Task: estimate the r²SCAN result for CaAuF5 (P-1).
Answer: atomic volume 17.0 Å^3/atom